At the r²SCAN level, V₄AlB₅ [Amm2] (at 3 GPa) shows a DOS near EF (about ±0.2 eV) of 0.441 states/eV per atom.
At the PBEsol level, Cs₂ZnCl₃F₂ [Amm2] (+0.5% uniaxial strain along [010]) shows a DOS near EF (about ±0.2 eV) of 0.908 states/eV per atom, an energy relative to the unstrained structure of 0.009 meV/atom and a uniaxial tensile stress (negative in compression) of 0.068 GPa.
According to HSE06, AuIn₂SnBi [P3m1] (+3% biaxial strain in the (0001) plane, other dimensions held) has a DOS near EF (about ±0.2 eV) of 0.392 states/eV per atom.
At the HSE06 level, Sc2Rh4ZnSn [R-3m] shows a DOS near EF (about ±0.2 eV) of 0.120 states/eV per atom.
According to r²SCAN, In₃Se₄ [R-3m] has a DOS near EF (about ±0.2 eV) of 0.154 states/eV per atom.
According to HSEsol, In₃AlN₂As₂ [Pmm2] has a DOS near EF (about ±0.2 eV) of 0.099 states/eV per atom.
At the MS-PBEl level, ZrNi₂Ge [P6₃/mmc] (+0.8% biaxial strain in the (0001) plane) shows a DOS near EF (about ±0.2 eV) of 0.672 states/eV per atom.
At the r²SCAN level, La₂Pd₂Ag [Cmmm] (-2% biaxial strain in the (001) plane) shows a DOS near EF (about ±0.2 eV) of 0.661 states/eV per atom, an energy relative to the unstrained structure of 7.600 meV/atom and a direction-averaged in-plane stress σip (positive for tension) of -2.429 GPa.
According to PBEsol, ZrIrCo₄ [F-43m] has a DOS near EF (about ±0.2 eV) of 1.267 states/eV per atom, a spin polarization near EF of -64.26 %, an arithmetic mean of the Voigt and Reuss shear moduli of 94.40 GPa, a Young's modulus (Voigt–Reuss–Hill average) of 249.8 GPa, an elastic constant C11 of 351.7 GPa and an elastic constant C12 of 177.0 GPa.
At the rev-vdW-DF2 level, VSnS₂Se₂ [C2/m] shows a DOS near EF (about ±0.2 eV) of 0.483 states/eV per atom, a spin polarization near EF of 22.84 % and a largest atomic spin magnetic moment of 0.564 μB.
At the HSE06 level, LaCrC₂ [Amm2] shows a DOS near EF (about ±0.2 eV) of 0.162 states/eV per atom, a spin polarization near EF of -17.28 % and a largest atomic spin magnetic moment of 2.466 μB.
At the r²SCAN level, Mn₄GeC₂As [P-6m2] shows a DOS near EF (about ±0.2 eV) of 0.485 states/eV per atom, a spin polarization near EF of 1.28 % and a largest atomic spin magnetic moment of 2.451 μB.